formula & space group & system & functional & remark & result \\
\hline
gas-phase reaction Ir(EtCp)(chd) + NH3 → Ir(NH2)(chd) + EtCpH & - & chd: 1,3-cyclohexadiene & ωB97M-V//PBE0-D3(BJ) & not checked against measurements & enthalpy of reaction at 298 K 203.4 kJ/mol; ΔG (298 K, 1 bar) 189 kJ/mol; ΔG (500 K, 1 bar) 178 kJ/mol; ΔG (700 K, 1 bar) 167 kJ/mol \\
amorphous In-Ga-Zn-O (In:Ga:Zn = 3:1:2) & - & O atom (neighbours Ga at 1.88 Å (which has 5 O), In at 2.15 Å (6 O), In at 2.18 Å (5 O); 3.52 Å from the defect) at interstitial H (charge -1; as H on metal; nearest metals Zn at 1.8 Å, In at 1.9 Å, Zn at 2.5 Å, In at 2.7 Å and Ga at 3.3 Å) & r2SCAN meta-GGA & not checked against measurements; a learned potential made the glass; usually not the lowest form at this charge; includes a lasting rearrangement of the glass; without the cell's charged background, about 0.2 eV higher per unit of positive charge; with the core hole its sign may differ & initial-state contribution to the O 1s binding energy shift from the average over O atoms in the defect-free film -0.25 eV; initial-state ΔBE(O 1s) vs. the same atom without the defect -0.30 eV \\
reduced-density amorphous InGaZnO$_{4}$ (ρ = 5.53 g cm⁻³) & - & In atom (bonded to 5 O; 3.73 Å from the defect) at an O vacancy holding one H (charge -1; as H on metal; the missing O was bonded to 1 In, 1 Ga and 1 Zn; nearest metals Ga at 1.8 Å, Zn at 1.9 Å, In at 2.6 Å, Ga at 2.8 Å and Ga at 3.4 Å) & HSE06 on r²SCAN geometries & such values missed their lab check, which had only other elements; a learned potential made the glass; metals trap two of the electrons, and in HSE06 such forms are almost never as stable as charge +1 & quadrupole coupling constant C_Q of ¹¹⁵In 183 MHz \\
a free-standing (-101) film of 8 cation layers cut from monoclinic (P21/c) Hf0.5Zr0.5O2 & - & Hf and Zr in alternate planes, with 1 HF taken up on each face per 35 Å² cell & r²SCAN+rVV10 & not checked against measurements & cation Bader charge averaged over cation layer 1 on both sides (layer 1 = outermost) 2.66 e; cation Bader charge averaged over cation layer 2 on both sides (layer 1 = outermost) 2.67 e; cation Bader charge averaged over cation layer 3 on both sides (layer 1 = outermost) 2.66 e; cation Bader charge averaged over cation layer 4 on both sides (layer 1 = outermost) 2.66 e \\
Si(100)-(2×1):H (one H per dimer atom) & - & reaction Si-H* + GaEt3 → Si-GaEt2* + C2H6 (ligand exchange on a hydrogen-ended surface), 1.18 nm² supercell & HSE06-D3(BJ)//r²SCAN+rVV10 & its k-points omit Γ, so the gap may be too wide & post-reaction slab LUMO (vs. vacuum, any volatile product removed) -3.10 eV \\
Ta & Im-3m & B on Ta's site & PBEsol + defect scattering theory & - & Δρ$_{0}$/c in the dilute limit 5.64 μΩ cm per at.% \\
amorphous RuO$_{2}$ film on Ru(0001) bearing 3.8 OH/nm² (model of the native oxide on Ru) & - & butanethiol adsorbed, 1.57 nm² supercell & r²SCAN+rVV10 & one patch of a glass that a learned potential made & shortest distance from the molecule's S to the surface's Ru 2.47 Å; shortest distance from the molecule's H to the surface's O 1.93 Å; shortest distance from the molecule's S to the surface's H 2.46 Å; total Bader charge of the adsorbed molecule 0.30 e \\
the gas-phase dissociative electron attachment e⁻ + CH3CHF → CH3CF⁻ + H & - & parent molecule: 1-fluoroethyl radical & CCSD(T)//ωB97X-D3(BJ) & not checked against measurements & minimum energy thermochemically required for the reaction at 0 K 3.47 eV \\